## rhombohedral MnNi₃Se₃Te (R3m)
MS1 results
remark: doubtful: it includes the strain energy of another functional's geometry
mixing energy relative to MnNi₃Se₄ and MnNi₃Te₄ in the P-43m structure: 12.73 meV per atom